{"compound": "C_O point defect close to the interface of amorphous Al2O3 on amorphous InGaZnO4", "system": "at a depth of 6.9 Å in amorphous InGaZnO4 from interface 1", "method": "HISS", "remark": "one site in one model; one charge is only metastable; the glass itself may hold the carrier; includes a wider rearrangement of the stack; an unsure charge correction; the same calculation in HSE06 missed its lab check", "E(+6/+4) − EV, with EV of amorphous InGaZnO4 [eV]": 3.83}
{"compound": "Ge-O hydrolysis step in acidic wet etching of GeO2 (modeled by the Ge(OGeH3)2(OH)-OGeH3 cluster) with aqueous H3O⁺", "system": "1 M etchant, 3 more waters treated explicitly, associative channel", "method": "PBE0-D3(BJ)/SMD//B3LYP-D4", "remark": "this method missed its lab check; probably too high, as the hydronium must stay beside the bond", "activation free energy at 25 °C (largest rise from the reactants or any earlier minimum) [kJ mol⁻¹]": 46.0, "log10 of the reaction rate per bond in 1/s from the Eyring equation at 25 °C with 1 M etchant": 4.7}
{"compound": "hexagonal lanthana", "space_group": "P-3m1", "system": "Zr-F pair (Zr_La–F_O), ground-state structure at each charge state q", "method": "DFT-HSE06", "remark": "not checked against measurements", "charge-state transition level (2+/+) referenced to the VBM [eV]": 4.64, "shift per unit pressure of the (+2/+1) defect level measured from the valence band edge, ET − EV [meV/GPa]": 4, "pressure derivative of the (+2/+1) level depth below the conduction-band minimum [meV/GPa]": 1}
{"compound": "hydroxylated α-Al2O3(1-102), with 4.1 terminal OH and 4.1 bridging OH per nm², after replacing 5.8 OH per nm² by Cl", "system": "removal of one surface atom as AlCl3(g), cell area 1.22 nm²", "method": "rev-vdW-DF2//r2SCAN+rVV10", "remark": "not checked against measurements; a rebuilt layer, which a real surface needn't reach; an upper bound; the starting surface has a lower form", "lowest-energy removal cost among the sites examined, any ligands taken off the surface [eV]": 3.71}